Q: What does r2SCAN give for a neutral vacancy on the oxygen sublattice (V_O) in double perovskite Sr2CuTeO6 (site 8h at 0.2 0.3 0, O-rich)?
A: The formation energy is 3.12 eV.